chalcopyrite LiAlTe2
functional: r2SCAN
elastic shear modulus: 15 GPa
Young's modulus E: 38 GPa